When trigonal ordered Ge0.25Si0.75O2 (space group P321, No. 150) (ordered P321 structure with 12% unlike-atom pairs) is calculated with rigid-ion Morse (force field), the ΔE vs. P3 order is 1.381 meV/atom.
When trigonal ordered Zr0.5Ti0.5SiO4 (space group P321, No. 150) (ordered P321 structure with 100% unlike-atom pairs) is calculated with MACE-MPA-0 (machine-learned potential), the ΔE vs. P3 order is -0.350 meV/atom.